Calculated properties

[DFT (r2SCAN)] ordered Ba0.75Sr0.25CuO2 (Cm, #8), +3% biaxial strain parallel to (010): length of lattice vector a = 7.992 Å, b lattice parameter = 7.898 Å, c lattice constant = 8.673 Å, volumetric mass density = 5.501 g/cc, nearest-neighbor distance averaged over all atoms = 2.113 Å, minimum first-shell coordination distance d_min of Cu = 1.900 Å
[HSE12s] hematite (iron sesquioxide): maximum local spin moment = 4.348 μB; vs measured: ordered moment 5 μB (α, corundum, for Fe, approximate, neutron diffraction)
[WC] Nb2Os3Sn2 (R3m, #160) (remark: doubtful: it includes the strain energy of another functional's geometry): heat of formation = -0.03 eV per atom
[r²SCAN+SOC] Ag2AuNi3Pd3Sn6 (R3, #146), +2% biaxial strain in (10-10), no Poisson relaxation: density of states within about 0.4 eV of the Fermi energy = 0.354 states/eV per atom
[PET-OMat-S (machine-learned potential)] BiSbU (P4/nmm, #129), +2.4% biaxial strain parallel to (001): strain energy = 15.81 meV/atom, mean in-plane stress σ_∥ (positive = tensile) = 3.479 GPa
[PET-MAD-S 1.6 (machine-learned potential)] Ag2HgSSiTe3 (Cm, #8): frequency of the lowest Γ-point optical mode (negative values denote imaginary frequencies) = 14.11 cm⁻¹
[DFT (r2SCAN)] AgCu2O4 (Imma, #74), -1% biaxial strain parallel to (010): out-of-plane strain ε_⊥ for the (010) orientation = 0.582 %
[DFT-PBEsol] AsF6LiRb2 (Fm-3m, #225): atomic volume = 14.6 Å³/atom
[rev-vdW-DF2] SiSbTe3 (Cm), Cm order with 63% unlike pairs: atomic volume = 29.4 Å³/atom
[DFT-PBEsol] ordered Cu2CdGeSe0.5S0.5Te3 (Cm, #8), +3% biaxial strain parallel to (001): first-shell Se bond distance (max.) = 2.667 Å, out-of-plane strain ε_⊥ for the (001) orientation = -2.498 %
[HSE06+D3] elemental fluorine (F) (R-3m, #166), at a pressure of 8 GPa (remark: doubtful: two programs disagree under rVV10): length of lattice vector a = 2.734 Å, c lattice constant = 9.986 Å, nearest-neighbor distance averaged over all atoms = 1.384 Å, minimum first-shell coordination distance d_min of F = 1.384 Å, first-shell F bond distance (max.) = 1.384 Å, volumetric change = -33.30 %
[DFT (r2SCAN)] Ga7P6Sb (R3m, #160): atomic volume = 21.3 Å³/atom